compound  symmetry  theory  magnetic moment [Bohr magnetons per atom]
KGaUBr₆  No. 163  r2SCAN+U  0.2
GdCuSnTe3  Cmcm  r2SCAN+rVV10  0.0
CaCu₃O₄  No. 65  r2SCAN+U  0.0
CdRuTeO6  P-31c  r2SCAN  0.0
Y₂ScZn  No. 44  r2SCAN  0.0
L10 CrPt  P4/mmm  r2SCAN  0.0
HfFe₄Zn₈  No. 139  r2SCAN  0.0
AgNi₄Se₈  No. 216  r2SCAN  0.0